Simulation summary

## trigonal Hg<sub>2</sub>PCl (P3m1)
r2SCAN+D3(BJ) results
electronic density of states near the Fermi level (within about 0.2 eV): 0.145 states/eV per atom

## tetragonal Pt<sub>6</sub>GaAl (P4/mmm), at 1.5 GPa
PBEsol results
electronic density of states near the Fermi level (within about 0.2 eV): 0.644 states/eV per atom